DFT results

DFT-r2SCAN run on As2CaMn2 [I4/mmm] finished: total magnetic moment per atom = 0.00 μ_B/atom
r2SCAN+rVV10 run on NbFeNiAs [Pmm2] (remark: the magnetic order is undecided) finished: total magnetic moment per atom = 0.79 μ_B/atom
DFT-r2SCAN run on Ba2AgAu6 [P2/m] finished: mass density = 11.53 g cm⁻³, energy relative to competing phases = 31 meV/atom, E_coh per atom = 3.60 eV per atom, electronic density of states at the Fermi level N(EF) = 0.33 per eV per atom
DFT-r2SCAN run on NaO4RbRu [P-6c2] finished: computed Eg = 1.15 eV